Calculated properties

formula  space group  theory  result
Mg<sub>2</sub>GeSiP<sub>4</sub>  I-4  Boltzmann equation in r²SCAN  relative coherence contribution to the lattice thermal conductivity at 300 K (BTE, r2SCAN) 1.00 %; κ<sub>L</sub> anisotropy (max/min) at 300 K from the r²SCAN phonon BTE 1.02; smallest principal value of the lattice thermal conductivity tensor at 300 K from the Boltzmann transport equation with r²SCAN 21.47 W m-1 K-1; mean relative spectral width of the phonon modes at 300 K from Boltzmann transport theory at the r²SCAN level 0.60 %; orientation-averaged phonon thermal conductivity at 300 K from r²SCAN Boltzmann transport calculations 21.65 W m-1 K-1
WTeS  P-3m1  Boltzmann equation in r²SCAN+D4  relative coherence contribution to the lattice thermal conductivity at 300 K (BTE, r2SCAN) 0.00 %; orientation-averaged phonon thermal conductivity at 300 K from r²SCAN Boltzmann transport calculations 29.79 W m-1 K-1; mean relative phonon linewidth at 300 K (dispersion-corrected r2SCAN) 0.2 %; smallest principal value of the lattice thermal conductivity tensor at 300 K from r²SCAN with van der Waals interactions 1.36 W m-1 K-1; κ<sub>L</sub> anisotropy (max/min) at 300 K from the r²SCAN phonon BTE 32.36